HSE06 gives CaTiN2 (P4/nmm) a calculated minimum direct band gap of 1.98 eV, a ρ of 3.60 g/cm³ and a decomposition energy (negative if stable) of -102 meV atom⁻¹.
r2SCAN gives YBi2O4I (P4/mmm) an ω_max(Γ) without LO-TO splitting of 534 cm^-1, a position of the strongest Raman peak of 58 cm^-1, a Raman efficiency of the most intense line above 50 cm⁻¹ of 566.4 10⁻⁹ per cm and steradian, a total Raman scattering efficiency above 50 cm⁻¹ (excluding LO modes) of 1142.1 10⁻⁹ per cm and steradian and an area fraction of the most intense Raman band among all bands above 50 cm⁻¹ (excluding longitudinal modes) of 50 %.
HSE06 predicts that BiBrO2Pb (#63) has an ε_inf of 5.27, a min ω_opt(Γ) of 59 cm^-1 and a max. Gamma-point phonon frequency (incl. LO/TO splitting) of 562 cm^-1.
LDA gives Pt4RuSiTa (#123) an inverse absorption coefficient α⁻¹ at 30.4 nm from time-dependent density functional theory of 9.2 nm, an inverse absorption coefficient α⁻¹ at 58.4 nm from time-dependent density functional theory of 5.4 nm, a TDDFT reflectance at 30.4 nm of 2.36 % and a TDDFT reflectance at 58.4 nm of 22.9 %.
r2SCAN gives kesterite Cu2GeS4Zn (#82) a ΔE_f of -0.57 eV per atom.
r2SCAN gives Lu3Pb2ScTe2 (#123) a ρ of 9.23 g/cm³, an atomization energy per atom of 4.36 eV per atom and a DOS at the Fermi level of 0.255 per eV per atom.
r2SCAN predicts that Ac2GaO6Rh (#148) (temperature: 300) has a Γ_4ph/Γ_total of heat-carrying phonons at 300 K (r2SCAN, BTE) of 18 % and a cutoff MFP giving half of the total lattice thermal conductivity at 300 K by the BTE with the r2SCAN meta-GGA of 2.0 nm.
r2SCAN predicts that titanite-type AlCaO5Ta has a CBM effective mass of 1.24 m_e.
HSE06 predicts that SiO2 (P6/mmm) has a magnetic moment per atom of 0.00 μB per atom.
r2SCAN+rVV10 gives NbO2F (P21) a ΔE_f of -3.08 eV per atom.
r2SCAN+rVV10 gives Na4P2Zn (#166) a ρ of 2.12 g/cm³, a decomposition energy (negative if stable) of 19 meV atom⁻¹ and an atomization energy per atom of 2.39 eV per atom.
r2SCAN+rVV10 gives BaHgPb (P63/mmc) a cell volume per atom of 34.4 Å³/atom.
r2SCAN+rVV10 gives wolframite-type NbO4Sc (#13) a ΔE_f of -3.41 eV per atom.
r2SCAN predicts that H6RhSr2 (#225) has a resistivity ρ at 300 K of 14.8 uOhm cm.
r2SCAN predicts that KLiO5Si2 (#4) has a magnetic moment per atom of 0.00 μB per atom.
r2SCAN predicts that BeGa2O4 (#11) has a ρ of 4.49 g/cm³, a decomposition energy (negative if stable) of 55 meV atom⁻¹ and an atomization energy per atom of 5.26 eV per atom.